- triclinic In₄Ga₂PAs₅ in No. 1, neutral indium-site vacancy (site 2 of 4), 36-atom cell, from the pure elements: r2SCAN E_form 4.07 eV